Relaxed structures from a DFT study of the etch step (*O)2SiF2 + HF(g) + H2O(g) → (*O)SiF3 + *OH + H2O(g) (HF breaking the Si-O back bond, with H2O as the proton's relay; once the site has reacted with 1 HF) on α-cristobalite SiO2(101) with 4.9 NH2 per nm²

They can include metastable forms, forms that only their symmetry keeps from distorting, and reference structures, such as a clean host or a free molecule. Many lattices were held, and may come from another functional. Learned potentials proposed many of the starting structures, and made any amorphous part.

A slab (3 F, 26 H, 7 N, 57 O and 32 Si atoms), relaxed in r2SCAN+rVV10 with the first 40 atoms held:
125
Lattice="12.8567 0 0 -2.0524 12.6918 0 0 0 25" pbc="T T F"
H 7.08 2.814 6
H 3.353 5.987 6
H -0.375 9.16 6
H 8.755 12.333 6
H 1.73 0.184 6.474
H 10.859 3.357 6.474
H 7.132 6.53 6.474
H 3.405 9.703 6.474
O 5.86 1.102 7.332
O 2.133 4.275 7.332
O 11.262 7.448 7.332
O 7.535 10.621 7.332
Si 6.589 2.542 7.355
Si 2.862 5.715 7.355
Si -0.866 8.888 7.355
Si 8.264 12.061 7.355
Si 2.254 0.295 7.843
O 9.267 0.518 7.774
Si 11.383 3.467 7.843
O 5.539 3.691 7.774
Si 7.656 6.64 7.843
O 1.812 6.864 7.774
Si 3.929 9.813 7.843
O 10.941 10.037 7.774
O 0 2.816 7.898
O 9.129 5.989 7.898
O 5.402 9.162 7.898
O 1.675 12.335 7.898
Si 5.232 0.017 8.345
O 2.383 1.84 8.29
Si 1.505 3.19 8.345
O 11.512 5.013 8.29
Si 10.634 6.363 8.345
O 7.785 8.186 8.29
Si 6.907 9.536 8.345
O 4.058 11.358 8.29
O 7.806 2.577 8.414
O 4.078 5.75 8.414
O 0.351 8.923 8.414
O 9.481 12.096 8.414
Si 9.107 1.723 8.846
O 10.409 2.673 8.869
Si 5.377 4.894 8.851
O 6.68 5.848 8.865
Si 1.647 8.066 8.853
O 2.954 9.021 8.865
Si 10.778 11.237 8.853
O -0.771 12.19 8.864
O 1.516 3.818 9.827
O 10.657 7.021 9.815
O 6.961 10.156 9.826
O 5.306 0.601 9.855
O 8.902 1.138 10.345
O 5.177 4.318 10.344
O 1.431 7.508 10.351
O 10.558 10.684 10.351
H 5.191 11.778 10.769
Si 4.592 0.471 11.303
O 0.033 2.242 11.337
Si 0.866 3.634 11.29
O 9.15 5.488 11.313
Si 10.014 6.856 11.281
Si 6.311 9.953 11.288
O 5.542 8.534 11.377
O 1.791 11.743 11.379
O 3.561 1.695 11.516
O 5.25 11.166 11.512
O -0.126 4.87 11.586
O 9.031 8.1 11.585
Si 9.442 1.449 11.843
Si 5.707 4.493 11.863
Si 1.97 7.701 11.866
Si -1.752 10.893 11.863
O 7.182 3.848 12.018
O 3.445 7.053 11.987
O -0.286 10.24 11.991
O 10.857 0.709 12.104
O 9.621 3.024 12.13
O 5.811 6.047 12.298
O 2.076 9.255 12.296
O -1.653 12.46 12.256
O 5.735 0.607 12.441
Si 12.412 1.139 12.422
O 2.051 3.631 12.392
Si 8.699 4.344 12.361
O 11.2 6.828 12.376
Si 4.967 7.425 12.409
O 7.472 10.035 12.409
Si 1.232 10.635 12.432
Si 3.37 2.757 12.746
O 4.683 3.709 12.838
Si -0.342 5.962 12.775
Si 8.801 9.161 12.799
O 8.376 0.827 12.884
O 0.962 6.923 12.866
O 10.072 10.166 12.876
Si 6.929 0.528 13.481
H 8.304 12.038 13.807
N 8.943 4.94 13.935
N -0.184 1.775 13.976
N 5.177 8.034 13.99
N 1.416 11.279 13.982
H -0.349 2.77 14.117
H 8.816 5.938 14.097
H 1.266 12.274 14.125
N 3.166 1.946 14.224
H 4.818 8.965 14.172
N -0.581 5.176 14.267
N 8.583 8.363 14.282
F 4.965 11.847 14.268
H 2.21 1.848 14.549
H 11.3 5.063 14.53
H 7.608 8.193 14.515
F 6.635 1.6 14.611
H 8.578 4.409 14.715
H 12.343 1.247 14.774
H 4.925 7.427 14.759
H 1.148 10.75 14.798
H 7.201 11.605 14.762
O 8.112 11.927 14.751
H 3.814 2.122 14.978
H -0.024 5.466 15.056
H 9.069 8.767 15.077
H 9.1 11.03 15.572
F 9.677 10.48 16.112

A slab (3 F, 24 H, 7 N, 56 O and 32 Si atoms), relaxed in r2SCAN+rVV10 with the first 40 atoms held:
122
Lattice="12.8567 0 0 -2.0524 12.6918 0 0 0 25" pbc="T T F"
H 7.08 2.814 6
H 3.353 5.987 6
H -0.375 9.16 6
H 8.755 12.333 6
H 1.73 0.184 6.474
H 10.859 3.357 6.474
H 7.132 6.53 6.474
H 3.405 9.703 6.474
O 5.86 1.102 7.332
O 2.133 4.275 7.332
O 11.262 7.448 7.332
O 7.535 10.621 7.332
Si 6.589 2.542 7.355
Si 2.862 5.715 7.355
Si -0.866 8.888 7.355
Si 8.264 12.061 7.355
Si 2.254 0.295 7.843
O 9.267 0.518 7.774
Si 11.383 3.467 7.843
O 5.539 3.691 7.774
Si 7.656 6.64 7.843
O 1.812 6.864 7.774
Si 3.929 9.813 7.843
O 10.941 10.037 7.774
O 0 2.816 7.898
O 9.129 5.989 7.898
O 5.402 9.162 7.898
O 1.675 12.335 7.898
Si 5.232 0.017 8.345
O 2.383 1.84 8.29
Si 1.505 3.19 8.345
O 11.512 5.013 8.29
Si 10.634 6.363 8.345
O 7.785 8.186 8.29
Si 6.907 9.536 8.345
O 4.058 11.358 8.29
O 7.806 2.577 8.414
O 4.078 5.75 8.414
O 0.351 8.923 8.414
O 9.481 12.096 8.414
Si 9.1 1.72 8.845
O 10.408 2.668 8.874
Si 5.376 4.893 8.851
O 6.681 5.848 8.865
Si 1.648 8.065 8.852
O 2.956 9.018 8.865
Si 10.779 11.237 8.854
O -0.774 12.192 8.865
O 5.285 0.615 9.845
O 1.556 3.861 9.809
O 10.666 7.028 9.812
O 6.975 10.153 9.829
O 8.87 1.127 10.347
O 5.179 4.319 10.346
O 1.444 7.493 10.347
O 10.56 10.68 10.353
H 5.449 11.949 10.915
Si 4.594 0.456 11.307
O 0.23 2.221 11.326
Si 0.966 3.659 11.292
O 9.219 5.46 11.316
Si 10.048 6.849 11.287
Si 6.323 9.966 11.29
O 1.735 11.74 11.314
O 5.525 8.57 11.4
O 5.269 11.194 11.493
O 3.603 1.712 11.551
O -0.082 4.846 11.611
O 9.051 8.078 11.612
O 11.016 0.733 11.834
Si 9.564 1.411 11.784
Si 5.75 4.497 11.849
Si 2 7.697 11.855
Si -1.718 10.861 11.857
O 7.229 3.86 11.969
O 3.47 7.039 11.988
O -0.271 10.163 11.971
O 9.653 2.977 12.143
Si 8.742 4.31 12.345
O 5.856 6.06 12.268
O 2.118 9.256 12.259
O -1.559 12.42 12.265
Si 12.517 1.111 12.35
O 2.154 3.709 12.386
O 11.243 6.827 12.371
Si 4.989 7.42 12.408
O 7.494 10.038 12.402
Si 1.241 10.622 12.381
O 5.699 0.522 12.491
H 4.22 12.433 12.536
Si 3.437 2.786 12.766
Si -0.302 5.959 12.779
Si 8.819 9.17 12.797
O 8.649 0.668 12.91
O 4.763 3.719 12.865
O 0.997 6.927 12.871
O 10.11 10.144 12.887
N -0.229 1.742 13.925
N 8.981 4.894 13.93
N 1.417 11.262 13.934
N 5.208 8.001 14.001
H -0.404 2.734 14.074
H 8.791 5.88 14.096
H 1.342 12.263 14.082
H 4.866 8.935 14.198
N 3.174 2.014 14.254
N -0.559 5.193 14.28
N 8.567 8.385 14.289
Si 8.654 0.059 14.369
H 11.32 5.08 14.534
H 7.589 8.265 14.54
F 5.575 11.572 14.506
H 2.22 1.943 14.585
H 12.292 1.191 14.703
H 8.632 4.338 14.7
H 4.94 7.384 14.757
H 1.149 10.74 14.753
F 8.018 12.218 14.802
H 3.848 2.095 14.999
H -0.003 5.477 15.072
H 9.109 8.691 15.085
F 8.252 1.154 15.427

A slab (3 F, 24 H, 7 N, 56 O and 32 Si atoms), relaxed in r2SCAN+rVV10 with the first 40 atoms held:
122
Lattice="12.8567 0 0 -2.0524 12.6918 0 0 0 25" pbc="T T F"
H 7.08 2.814 6
H 3.353 5.987 6
H -0.375 9.16 6
H 8.755 12.333 6
H 1.73 0.184 6.474
H 10.859 3.357 6.474
H 7.132 6.53 6.474
H 3.405 9.703 6.474
O 5.86 1.102 7.332
O 2.133 4.275 7.332
O 11.262 7.448 7.332
O 7.535 10.621 7.332
Si 6.589 2.542 7.355
Si 2.862 5.715 7.355
Si -0.866 8.888 7.355
Si 8.264 12.061 7.355
Si 2.254 0.295 7.843
O 9.267 0.518 7.774
Si 11.383 3.467 7.843
O 5.539 3.691 7.774
Si 7.656 6.64 7.843
O 1.812 6.864 7.774
Si 3.929 9.813 7.843
O 10.941 10.037 7.774
O 0 2.816 7.898
O 9.129 5.989 7.898
O 5.402 9.162 7.898
O 1.675 12.335 7.898
Si 5.232 0.017 8.345
O 2.383 1.84 8.29
Si 1.505 3.19 8.345
O 11.512 5.013 8.29
Si 10.634 6.363 8.345
O 7.785 8.186 8.29
Si 6.907 9.536 8.345
O 4.058 11.358 8.29
O 7.806 2.577 8.414
O 4.078 5.75 8.414
O 0.351 8.923 8.414
O 9.481 12.096 8.414
Si 9.104 1.722 8.838
Si 10.779 11.239 8.848
O 10.409 2.674 8.871
Si 5.374 4.891 8.856
O 6.683 5.841 8.868
Si 1.65 8.064 8.85
O 2.954 9.02 8.867
O -0.772 12.193 8.867
O 1.553 3.889 9.787
O 10.652 6.973 9.841
O 6.962 10.154 9.831
O 5.264 0.621 9.862
O 8.887 1.121 10.32
O 1.449 7.479 10.342
O 10.574 10.667 10.342
O 5.159 4.311 10.352
Si 4.658 0.391 11.343
O 0.397 2.128 11.309
Si 1.019 3.618 11.274
Si 10.094 6.713 11.332
O 5.767 8.294 11.29
Si 6.361 9.795 11.284
O 9.362 5.268 11.376
O 1.899 11.636 11.367
O 11.128 0.673 11.678
O 3.594 1.537 11.739
O -0.092 4.723 11.653
O 9.063 7.897 11.722
O 5.126 10.761 11.667
H 5.293 11.711 11.712
Si 9.616 1.221 11.756
O 7.268 3.757 11.847
Si 5.781 4.379 11.847
Si 2.063 7.601 11.835
Si -1.657 10.791 11.829
O 3.548 6.97 11.883
O -0.19 10.125 11.873
Si 12.587 1.04 12.296
O 9.604 2.742 12.3
O 2.262 3.751 12.288
O 2.167 9.141 12.319
O -1.5 12.336 12.306
O 5.885 0.475 12.439
Si 8.762 4.129 12.364
O 5.867 5.9 12.395
O 11.314 6.755 12.395
Si 5.064 7.304 12.364
O 7.575 9.973 12.358
Si 1.31 10.511 12.379
O 8.798 0.225 12.76
Si 3.422 2.758 12.825
Si -0.247 5.868 12.803
O 1.092 6.783 12.844
Si 8.87 9.089 12.82
O 10.203 10.015 12.842
O 4.856 3.519 12.861
H 7.158 12.059 12.939
N -0.255 1.7 13.867
N 5.207 8.024 13.908
Si 6.388 0.529 13.952
H 12.341 2.677 13.98
N 8.888 4.726 13.96
H 4.888 8.984 13.985
N 1.432 11.132 13.952
H 8.541 5.669 14.105
H 1.007 12.024 14.168
F 7.284 1.787 14.259
N -0.505 5.15 14.321
N 2.924 2.31 14.37
N 8.548 8.55 14.386
H 1.934 2.117 14.485
F 5.005 11.892 14.456
H 12.238 1.15 14.633
H 11.395 5.073 14.644
H 7.601 8.295 14.631
H 8.534 4.121 14.69
H 4.858 7.494 14.697
H 1.401 10.515 14.748
F 5.182 0.725 14.961
H 3.507 1.798 15.009
H 9.25 8.219 15.025
H 0.154 5.268 15.074
